First-principles data

At the PBEsol on HSE06 geometries level, the Zr_Hf–Sc_Hf pair in o-HfO2 in Pca2_1, No. 29 (charge 0, spin 1/2, about C1 symmetry, nucleus: Hf with 7 O at 2.03 to 2.24 Å, 2.24 Å from the atom with the most spin) (remark: the electron may be partly the host's own; the isotropic part lacks core polarization) shows a ¹⁷⁷Hf Fermi contact hyperfine interaction of -11.7 MHz and a dipolar ¹⁷⁷Hf hyperfine coupling constant T (A∥ = a_iso + 2T) of 0.01 MHz.